Calculated properties

Within GGA-PBEsol, a neutral vacancy on the Te sublattice (next to 3 Cd and 1 Hg) in CdHgTe2 (#156) (36-atom cell) is found to have a calculated max. energy gap near E_F of 0.222 eV and a calculated energy gap between occupied and unoccupied states of 0.222 eV.